We ran rev-vdW-DF2 on W((CH3)3CN)2(CH3NCH2)(N(CH3)2) adsorbed on Si-terminated tetragonal WSi2(112) and found that its d_min(W–Si), adsorbate W to surface Si is 2.82 Å, its shortest tungsten-tungsten bond from adsorbate to surface is 2.99 Å, its d_min(C–Si), adsorbate C to surface Si is 1.97 Å, its d_min(N–Si), adsorbate N to surface Si is 1.75 Å, its d_max(W-N) within the adsorbate is 2.31 Å and its d_max(C-N) within the adsorbate is 1.50 Å.